Crystal & Space group & System & Functional & Formation energy E_f [eV] \\
\hline
Cd2STe & R3m & neutral S vacancy (site 1 of 2), 32-atom cell, from the pure elements & PET-MAD-S 1.6 (machine-learned potential) & 3.05 \\
HfZrTiN3 & P3m1 & neutral Zr on the Ti site, (0001) biaxial strain ε = +1.5%, 24-atom cell, relative to the pure elements & GGA-PBEsol & -0.07 \\